{"compound": "La4ScZn5", "space_group": "P4/mmm", "method": "r2SCAN meta-GGA", "states at the Fermi level [per eV per atom]": 0.98}